First-principles data

| Formula | System | Functional | Remark | NQCC C_Q for ¹⁷O [MHz] |
|---|---|---|---|---|
| amorphous InGaZnO4 of low density (5.24 g/cm³) | O atom (bonded to 2 In and 1 Ga; 2.74 Å from the defect) at interstitial H (charge -1; as H on metal; nearest metals Zn at 1.6 Å, In at 2.0 Å, Ga at 2.9 Å, Ga at 3.1 Å and In at 3.3 Å) | HSE06 on r²SCAN geometries | such values missed their lab check; a learned potential made the glass; usually not the lowest form at this charge | 5.43 |